- Ti solute at the fcc Al Σ3 (111)[1-10] STGB (coherent twin), sitting substitutionally on Al positions, solute excess counted as 7.24 solute atoms per nm²: r²SCAN (remark: the solute's site lies off the boundary plane) nearest-neighbour Ti–Al spacing (minimum) 2.80 Å, shortest Ti–Ti interatomic distance 2.82 Å, additional expansion perpendicular to the boundary plane vs. the clean boundary -0.02 Å